DFT results

Q: What does r2SCAN + spin-orbit coupling give for n-type carriers in LaBa2SbO6 (space group #148)?
A: The maximum PF/τ at room temperature is 12 ×10¹⁰ W/(m K² s), the maximum PF/τ at 600 K is 30 ×10¹⁰ W/(m K² s) and the maximum PF/τ at 900 K is 44 ×10¹⁰ W/(m K² s).

Task: estimate the r2SCAN+U result for Y2V2O7 (space group P-1) (at 300 K).
Answer: κL ∥ a (within one 100 nm grain) 4.1 W/mK, grain-interior phonon thermal conductivity parallel to b at 100 nm grain size 4.1 W/mK and lattice thermal conductivity along the c axis within a single 100 nm grain 4.3 W/mK

Q: What does r2SCAN + spin-orbit coupling give for n-type carriers in C3H4LiN7O (space group #2)?
A: The Seebeck coefficient at 600 K and a carrier concentration of 1e+18 cm⁻³ is -659 μV/K, the Seebeck coefficient at 600 K and a carrier concentration of 1e+19 cm⁻³ is -461 μV/K, the Seebeck coefficient at 600 K and a carrier concentration of 1e+20 cm⁻³ is -265 μV/K and the Seebeck coefficient at 600 K and a carrier concentration of 1e+21 cm⁻³ is -79 μV/K.

Q: What does r2SCAN give for ordered Cd0.5Zn0.5S (space group #8)?
A: The Kurtz–Perry effective second-harmonic generation coefficient dKP is 10.9 pm/V, the largest second-harmonic generation d coefficient for all-parallel polarisations is 16.4 pm/V and the Miller's delta is 0.119 pm/V.

Q: What does HSE06 + spin-orbit coupling give for holes in Hg3TeSe2 (space group Cc)?
A: The Seebeck coefficient at room temperature and a carrier concentration of 1e+18 cm⁻³ is -40 μV/K, the Seebeck coefficient at room temperature and a carrier concentration of 1e+19 cm⁻³ is 157 μV/K, the Seebeck coefficient at room temperature and a carrier concentration of 1e+20 cm⁻³ is 99 μV/K and the Seebeck coefficient at room temperature and a carrier concentration of 1e+21 cm⁻³ is 28 μV/K.

Q: What does HSE06 give for Mo3VSe8 (space group #187)?
A: The ε∞ is 13.7, the index of refraction (n) is 3.70, the n_max − n_min is 1.566, the below-bandgap Fresnel reflectance is 0.330 and the αel is 47.9 Å³ per formula unit.

Q: What does r2SCAN+U give for MoCrGa2O6 (space group #15) (remark: without LO-TO splitting)?
A: The highest optical phonon frequency at Γ is 736 cm⁻¹.

Q: What does r2SCAN+rVV10 give for In2Se3 (space group #12) (at T = 300 K)?
A: The κL ∥ a (within one 100 nm grain) is 0.82 W/mK, the grain-interior phonon thermal conductivity parallel to b at 100 nm grain size is 0.64 W/mK and the lattice thermal conductivity along the c axis within a single 100 nm grain is 0.74 W/mK.